compound; case; theory; remark; energy relative to the average O site, charge +1 [eV]
interstitial H in amorphous In-Ga-Sn-Zn oxide (In:Ga:Sn:Zn = 2:1:1:2); mean over O sites bonded to 1 In + 2 Sn + 1 Zn; r²SCAN; "a learned potential made the glass; not checked against measurements"; 0.41